According to DFT (PBEsol), rhombohedral KNbO₃ (R3m) (-1% [112̄0] uniaxial strain) has an energy relative to the unstrained cell of 0.693 meV/atom and a uniaxial stress, positive in tension of -1.555 GPa.
At the DFT (PBE) level, ordered In₀.₇₅Al₀.₂₅P (P4̄3m) ((001) in-plane biaxial strain of +2.4%) (remark: doubtful: it includes the strain energy of another functional's geometry) shows an energy relative to the unstrained cell of 2.734 meV/atom.
According to DFT-LDA, O1-NiO₂ (P3̄m1) ((0001) in-plane biaxial strain of -1%) has an energy relative to the unstrained cell of 2.736 meV/atom and a mean in-plane stress, positive in tension of -4.866 GPa.
According to DFT (PBEsol), W3Mo2 (Fmmm) (-1% biaxial strain in the (001) plane) (remark: doubtful) has an energy relative to the unstrained cell of 5.278 meV/atom.
According to DFT-LDA, In5N2As3 (C2) (-1.5% biaxial strain in the (001) plane) has an energy relative to the unstrained cell of 3.872 meV/atom and a mean in-plane stress, positive in tension of -1.924 GPa.
At the DFT (PBEsol) level, ordered Mg₀.₅Hg₀.₅S (R3m) ((0001) plane strained biaxially by -3.6%, remaining dimensions unchanged) shows an energy relative to the unstrained cell of 28.30 meV/atom and a mean in-plane stress, positive in tension of -5.624 GPa.
At the revPBE+D3(BJ) level, hcp Ag (P63/mmc) (-1% biaxial strain in the (0001) plane) (remark: doubtful) shows an energy relative to the unstrained cell of 2.531 meV/atom.
At the PET-MAD-S 1.6 (machine-learned potential) level, AgCuHgI₄ (P222) ((001) in-plane biaxial strain of +2%) shows an energy relative to the unstrained cell of 1.920 meV/atom and a mean in-plane stress, positive in tension of 0.422 GPa.
According to DFT (PBEsol), ordered AlP₀.₅Sb₀.₅ (R3m) ((112̄0) in-plane biaxial strain of -0.8%) has an energy relative to the unstrained cell of 1.382 meV/atom and a mean in-plane stress, positive in tension of -1.092 GPa.
At the DFT (PBE) level, PbCd₄Se₅ (Imm2) ((010) plane strained biaxially by +1.5%, remaining dimensions unchanged) (remark: doubtful) shows an energy relative to the unstrained cell of 3.151 meV/atom.
According to PET-OMat-S (machine-learned potential), L10 NiFe (P4/mmm) ((001) in-plane biaxial strain of +1.5%) has an energy relative to the unstrained cell of 3.101 meV/atom and a mean in-plane stress, positive in tension of 2.863 GPa.
According to MACE-MPA-0 (machine-learned potential), ordered Sn₀.₁₂₅Si₀.₈₇₅ (P2₁/m) (+0.8% [001] uniaxial strain) has an energy relative to the unstrained cell of 0.533 meV/atom and a uniaxial stress, positive in tension of 0.972 GPa.